Compound  Case  Functional  Remark  Activation energy Ea (reference: reactants adsorbed separately) [eV]
surface step MoF6* + H* ⟶ MoF5* + HF* on Mo5Si3(110) terminated by Si  -  optB88-vdW//rev-vdW-DF2  the same calculation in rev-vdW-DF2 missed its lab check; a much lower path may exist; DFT didn't follow the whole path  1.74
reaction Rh(cod)* + O* → Rh(cyclo[CH2CH2CHCHCH2CHCHCH])* + OH* on Rh(111)  cod: 1,5-cyclooctadiene  optB88-vdW//rev-vdW-DF2  the same calculation in rev-vdW-DF2 missed its lab check  1.33
elementary step CH2C(O)NC* + O* → CHC(O)NC* + OH* on Ru(10-15)  -  rev-vdW-DF2  this method missed its lab check  1.51
surface reaction Al(C2H5)2(ads) + TiCl4(ads) → Al(C2H5)2Cl(ads) + TiCl3(ads) on Al-terminated Al3Ti(110)  -  optB88-vdW//rev-vdW-DF2  the same calculation in rev-vdW-DF2 missed its lab check  0.50
elementary step CCHCHCHCCHO* + O* → CCCHCHCCHO* + OH* on Mo(111)  -  r2SCAN+rVV10//rev-vdW-DF2  the same calculation in rev-vdW-DF2 missed its lab check  1.12
reaction TiCl4* + Si* → TiCl3* + SiCl* on Si-terminated C54-TiSi2(111) precovered with 8.8 Si per nm²  in-plane cell area 1.36 nm²  r2SCAN+rVV10//rev-vdW-DF2  the same calculation in rev-vdW-DF2 missed its lab check on clean surfaces' barriers; the barrier may be too low, as DFT didn't follow the whole path; DFT didn't follow the whole path  0.10
the reaction H2* + Br* → HBr* + H* on Si-terminated Mo3Si(110)  -  optB88-vdW//rev-vdW-DF2  the same calculation in rev-vdW-DF2 missed its lab check; the top lies below the separated reactants or products  1.14
reaction MoCl5* + Si* → MoCl4* + SiCl* on Si-terminated hexagonal MoSi2(10-11)  -  r2SCAN+rVV10//rev-vdW-DF2  the same calculation in rev-vdW-DF2 missed its lab check; the surface itself rearranges  1.41
reaction H2O* + I* → HI* + OH* on the Co/Si-terminated CoSi(100) surface  -  rev-vdW-DF2  this method missed its lab check  0.71
elementary step CH3OH* + F* → CH3O* + HF* on W(110)  -  r2SCAN+rVV10//rev-vdW-DF2  the same calculation in rev-vdW-DF2 missed its lab check; a lower minimum lies just before the saddle  0.47
elementary step C6H6* + O* → cyclo-CCHCHCHCHCH* + OH* over Ir(111)  -  RPBE//rev-vdW-DF2  -  1.89
Langmuir–Hinshelwood reaction of N2H4* with Br* yielding NH2NH* and HBr* on N-terminated epsilon-TaN(10-11)  -  RPBE//rev-vdW-DF2  -  1.82
reaction TiBr4* + SiH3* → TiBr3* + SiH3Br* on Si-terminated TiSi(210) (axes b < c < a)  -  r2SCAN+rVV10//rev-vdW-DF2  the same calculation in rev-vdW-DF2 missed its lab check; a lower minimum lies just before the saddle  0.82
reaction TiBr* + H* → Ti* + HBr* on Al-terminated γ-TiAl(110)  -  RPBE//rev-vdW-DF2  only an estimate, as no saddle converged; the top lies below the separated reactants or products  2.41
reaction W(N(CH3)2)2* + H* → W(N(CH3)2)* + HN(CH3)2* on Si-terminated tetragonal WSi2(112)  -  r2SCAN+rVV10//rev-vdW-DF2  the same calculation in rev-vdW-DF2 missed its lab check; only an estimate, as no saddle converged  1.65
surface reaction Al(CH3)3F(ads) + RuF4(ads) → Al(CH3)2F(ads) + Ru(CH3)F4(ads) on Al-terminated RuAl(100)  -  RPBE//rev-vdW-DF2  the barrier may be too low, as DFT didn't follow the whole path; only an estimate, as no saddle converged  1.12